Calculated properties

Task: estimate the rev-vdW-DF2 result for AlH2(MeCp) adsorbed on Al-terminated D023-ZrAl3(110) (remark: this method missed its lab check on binding energies).
Answer: harmonic Gibbs free energy of adsorption at 10 Pa and 200 °C -1.14 eV, harmonic Gibbs free energy of adsorption at 10 Pa and 300 °C -0.85 eV and harmonic Gibbs free energy of adsorption at 10 Pa and 400 °C -0.55 eV